First-principles data

LDA gives the (100) surface of MnP in Pnma (7.8 Å film) (remark: doubtful) a surface energy of 3.13 J/m2. PBEsol gives MoFeP in Pnma, orthorhombic an energy of formation of -0.72 eV/atom. r2SCAN0 predicts that GeBi₃SbSe₇ in P3m1, trigonal has a computed widest gap near the Fermi level of 1.475 eV and a computed gap between filled and empty levels of 1.475 eV. r²SCAN predicts that a neutral oxygen monovacancy (VO) (site 5 of 6) in alpha-Bi₂SeO₅ (32-atom host supercell, chemical potentials taken from the elemental phases) (remark: doubtful: it includes the strain energy of another functional's geometry) has a defect formation energy of 2.53 eV.